[DFT-PBE] NaCl-type NdS, +2.4% uniaxial deformation along [001], cell otherwise fixed: lowest optical phonon at the zone centre (negative if imaginary) = 211.2 cm⁻¹
[DFT-PBEsol] Li2WO4 (lithium tungsten oxide) in Fd-3m: lowest optical phonon at the zone centre (negative if imaginary) = 95.22 cm⁻¹, mean electronic relative permittivity = 3.430
[SevenNet-0 (machine-learned potential)] SrSc2HfO6 in R32: lowest optical phonon at the zone centre (negative if imaginary) = -216.4 cm⁻¹
[MACE-MPA-0+D3(BJ) (machine-learned potential)] B4N3P in P-6m2: lowest optical phonon at the zone centre (negative if imaginary) = -516.7 cm⁻¹
[DFT-PBEsol] HfSnO4 in Cmmm, -1.2% uniaxial strain along [001]: lowest optical phonon at the zone centre (negative if imaginary) = 120.1 cm⁻¹
[DFT-PBE] CdHgZnSe3 (cadmium mercury zinc selenide) in P3m1: lowest optical phonon at the zone centre (negative if imaginary) = 24.56 cm⁻¹
[SevenNet-l3i5 (machine-learned potential)] LiPb2ReO6 (lithium lead rhenium oxide) in Fm-3m: lowest optical phonon at the zone centre (negative if imaginary) = -137.5 cm⁻¹
[MACE-MPA-0 (machine-learned potential)] MoMn3Ge4 (molybdenum manganese germanide) in R3: lowest optical phonon at the zone centre (negative if imaginary) = 102.2 cm⁻¹
[DFT-PBEsol] CsSbP2 in Fd-3m: lowest optical phonon at the zone centre (negative if imaginary) = -140.4 cm⁻¹
[MACE-MPA-0 (machine-learned potential)] Sc2InAlN4 in P2/m: lowest optical phonon at the zone centre (negative if imaginary) = 122.4 cm⁻¹
[DFT-PBEsol] Ba2TiSnO6 (barium titanium tin oxide) in Fm-3m, +2.4% equibiaxial strain in (001): lowest optical phonon at the zone centre (negative if imaginary) = 101.7 cm⁻¹, mean electronic relative permittivity = 5.386, long-wavelength refractive index (mean over directions) = 2.321, birefringence (extraordinary less ordinary index) = 0.002
[DFT-PBEsol] ordered AlP0.5As0.5 in R3m: lowest optical phonon at the zone centre (negative if imaginary) = 61.54 cm⁻¹, mean electronic relative permittivity = 8.867, long-wavelength refractive index (mean over directions) = 2.978, birefringence (extraordinary less ordinary index) = 0.000